DFT results

cubic CuRh2Si (Fm-3m, cubic), Cu-site Ni (NiCu), 1 of 8 replaced; DFT-HSE06; N(E) within ~0.4 eV of EF 0.268 states/eV per atom; spin polarization near the Fermi level -24.72 %; total spin magnetic moment of the cell 2.774 μ_B; maximum site-projected spin moment 1.295 μ_B
orthorhombic AuRh2La5 (Fmmm, orthorhombic); HISS; N(E) within ~0.4 eV of EF 0.871 states/eV per atom
orthorhombic PdLa2Si3 (Fmmm, orthorhombic), La-site Y (YLa) (next to 4 Pd and 8 Si), 1 of 8 replaced; DFT-r2SCAN; N(E) within ~0.4 eV of EF 0.420 states/eV per atom
monoclinic Zn5Y2Si (P2_1/m, monoclinic), Zn-site Al (AlZn) (3-fold site), 1 of 20 replaced; DFT (LDA); N(E) within ~0.4 eV of EF 0.346 states/eV per atom
Nb2WSe2Te4 (P3m1); DFT (LDA); N(E) within ~0.4 eV of EF 0.634 states/eV per atom
trigonal Mn2ZrLiSe6 (P-3m1, trigonal); r2SCAN+rVV10; N(E) within ~0.4 eV of EF 0.302 states/eV per atom; spin polarization near the Fermi level 90.75 %; maximum site-projected spin moment 3.778 μ_B
trigonal SnVS3Te (P3m1, trigonal), neutral S antisite on the Te site (S_Te), 24-atom host supercell; MGGAC; N(E) within ~0.4 eV of EF 0.245 states/eV per atom; spin polarization near the Fermi level 61.96 %; total spin magnetic moment of the cell 4.74 μ_B; maximum site-projected spin moment 1.564 μ_B
ScCoH3 (Cmcm); HSEsol; N(E) within ~0.4 eV of EF 0.102 states/eV per atom
hexagonal AuMgBa (P-6m2, hexagonal), Ba-site Sr (SrBa), 1 of 8 replaced; DFT-PBEsol; N(E) within ~0.4 eV of EF 0.720 states/eV per atom
tetragonal HfCo2Si2 (I4/mmm, tetragonal), Co-site Sb (SbCo), 1 of 10 replaced; DFT-HSE06; N(E) within ~0.4 eV of EF 0.339 states/eV per atom
hexagonal CoTlCl3 (P6_3/mmc, hexagonal), neutral Co vacancy (VCo), 30-atom host supercell; DFT-PBEsol; N(E) within ~0.4 eV of EF 0.408 states/eV per atom; spin polarization near the Fermi level -61.61 %; total spin magnetic moment of the cell 9 μ_B; maximum site-projected spin moment 2.425 μ_B
tetragonal InNi3Y2Ge4 (P-4m2, tetragonal); HSE12; N(E) within ~0.4 eV of EF 0.267 states/eV per atom
hexagonal Zn5Pd (P-62m, hexagonal), neutral Zn vacancy (VZn) (next to 2 Pd and 10 Zn), 36-atom host supercell; HISS; N(E) within ~0.4 eV of EF 0.224 states/eV per atom
L12 PtFe3 (Pm-3m, cubic), Pt-site Zn (ZnPt), 25% Zn doping; DFT-PBEsol; N(E) within ~0.4 eV of EF 1.196 states/eV per atom; spin polarization near the Fermi level -26.72 %; total spin magnetic moment of the cell 31.14 μ_B; maximum site-projected spin moment 2.554 μ_B
monoclinic Ag11Sr3 (C2/m, monoclinic), Sr-site K (KSr) (16-fold site), 1 of 6 replaced; DFT-PBEsol; N(E) within ~0.4 eV of EF 0.332 states/eV per atom
monoclinic CrSc2C2 (C2/m, monoclinic), Cr-site Co (CoCr), 1 of 6 replaced; DFT (LDA); N(E) within ~0.4 eV of EF 0.614 states/eV per atom
hexagonal Co3Si (P6_3/mmc, hexagonal), Co-site Mg (MgCo), 1 of 18 replaced; MS-B86bl; N(E) within ~0.4 eV of EF 0.940 states/eV per atom
hexagonal Au3Ir2Hf3 (P-62m, hexagonal); r2SCAN+D3(BJ) (remark: doubtful); N(E) within ~0.4 eV of EF 0.446 states/eV per atom
tetragonal Au4Sr2Ge3As (P-4m2, tetragonal), neutral Au vacancy (VAu) (site 1 of 3), 30-atom host supercell; DFT-r2SCAN; N(E) within ~0.4 eV of EF 0.378 states/eV per atom
rhombohedral Ga5N4As (R3m, rhombohedral); DFT-HSE06; N(E) within ~0.4 eV of EF 0.073 states/eV per atom
tetragonal CuNiZr4 (I422, tetragonal); DFT (LDA); N(E) within ~0.4 eV of EF 1.213 states/eV per atom
LaIrAl6 (P4/mmm); DFT-HSE06; N(E) within ~0.4 eV of EF 0.265 states/eV per atom
monoclinic Cu4Ca3Si2 (C2/m, monoclinic), neutral Si self-interstitial (Si_i), 27-atom host supercell; vdW-DF3-opt2; N(E) within ~0.4 eV of EF 0.404 states/eV per atom
monoclinic Hf3Sc2YN6 (C2/m, monoclinic), neutral Hf vacancy (VHf) (site 2 of 2), 36-atom host supercell; DFT-PBEsol; N(E) within ~0.4 eV of EF 0.189 states/eV per atom
tetragonal AuNi4Y2As3 (P-4m2, tetragonal), neutral Y antisite on the Ni site (YNi) (site 1 of 3), 30-atom host supercell; BEEF-vdW; N(E) within ~0.4 eV of EF 0.503 states/eV per atom
tetragonal Pd2Mg4Sr (P4_2/mnm, tetragonal), neutral Pd vacancy (VPd), 28-atom host supercell; DFT-HSE06; N(E) within ~0.4 eV of EF 0.383 states/eV per atom
ScRhPt2 (P4/mmm); SOGGA11; N(E) within ~0.4 eV of EF 0.827 states/eV per atom
monoclinic MoNb2Ta5C8 (C2/m, monoclinic), Ta-site Ti (TiTa) (site 1 of 4), 1 of 10 replaced; DFT (LDA); N(E) within ~0.4 eV of EF 0.339 states/eV per atom
Nb3B2 (P4/mbm); vdW-DF3-opt1; N(E) within ~0.4 eV of EF 0.329 states/eV per atom
Ni4AuZn3 (Pmma); DFT-PBEsol; N(E) within ~0.4 eV of EF 0.627 states/eV per atom
orthorhombic Nb6VZr (Amm2, orthorhombic); r2SCAN+SOC; N(E) within ~0.4 eV of EF 1.441 states/eV per atom
trigonal Y2SrS3 (P-3m1, trigonal), S-site P (PS) (next to 6 Y), 1 of 12 replaced; vdW-DF3-opt2; N(E) within ~0.4 eV of EF 0.303 states/eV per atom